{"formula": "amorphous InGaZnO4 (cooled at 3 K/ps)", "case": "O atom (bonded to 2 In, 1 Ga and 1 Zn; 2.78 Å from the defect) at interstitial H (charge -1; as a hydroxyl; nearest metals In at 2.3 Å, Ga at 2.5 Å, In at 2.5 Å, Ga at 2.8 Å and Zn at 3.0 Å)", "xc": "LAK on r2SCAN geometries", "remark": "such values missed their lab check; a learned potential made the glass; metals trap two of the electrons, and in HSE06 such forms are almost never as stable as charge +1", "C_Q(¹⁷O) [MHz]": -1.67}